Calculated properties

tetragonal Sc3InAl2Sb6 [P4mm], neutral Al vacancy (V_{Al}) (site 1 of 2), vs. pure elements, 48 atoms/cell / DFT-PBE / E_form: 0.3 eV
monoclinic Ga4AlP4As [Cm], neutral Ga vacancy (V_{Ga}) (site 3 of 4), vs. pure elements, 30 atoms/cell / DFT-PBEsol / E_form: 4.4 eV
rhombohedral Sc2InAlO6 [R3], neutral O vacancy (V_{O}) (site 1 of 2), vs. pure elements, 40 atoms/cell / SevenNet-0 (machine-learned potential) / E_form: 4.5 eV
B2 NiAl [Pm-3m], neutral B interstitial, 32-atom cell, Al-rich / PET-MAD-S 1.6 (machine-learned potential) / E_form: 3.0 eV
hexagonal WMoS2Se2 [P-6m2], neutral Se vacancy (V_{Se}), -1.5% biaxial strain in the (0001) plane of the ordered structure, 24-atom supercell, referenced to the pure elements / DFT-r2SCAN (remark: doubtful: it includes the strain energy of another functional's geometry) / E_form: 2.2 eV
tetragonal BaSrGe2O6 [P4/mmm], neutral Ge vacancy (V_{Ge}), vs. pure elements, 40 atoms/cell / PET-MAD-S 1.6 (machine-learned potential) / E_form: 8.9 eV
cubic Hf4CN3 [Pm-3m], neutral Hf vacancy (V_{Hf}) (next to 6 N), vs. pure elements, 32 atoms/cell / AM05 (remark: doubtful: it includes the strain energy of another functional's geometry) / E_form: 3.2 eV
cubic PbGe [F-43m], neutral Pb-on-Ge antisite defect (Pb_{Ge}), 32-atom cell, Pb-rich growth conditions / DFT-PBE / E_form: 0.6 eV
orthorhombic Sr5CdO6 [Pmmm], neutral Li at an interstitial site (Li_{i}), vs. pure elements, 24 atoms/cell / DFT-PBE (remark: doubtful: it includes the strain energy of another functional's geometry) / E_form: 1.4 eV
triclinic Ga3Al3P5As [P1], neutral native P interstitial (P_{i}), vs. pure elements, 24 atoms/cell / MS2 (remark: doubtful: it includes the strain energy of another functional's geometry) / E_form: 3.5 eV
W2MoSi6 [C222], neutral W vacancy, 36-atom cell, from the pure elements / MACE-MPA-0 (machine-learned potential) / E_form: 2.3 eV
orthorhombic Ta3Mn3Sb2 [Pmm2], neutral Mn-on-Sb antisite defect (Mn_{Sb}) (site 1 of 2), vs. pure elements, 32 atoms/cell / MACE-MPA-0 (machine-learned potential) / E_form: 0.4 eV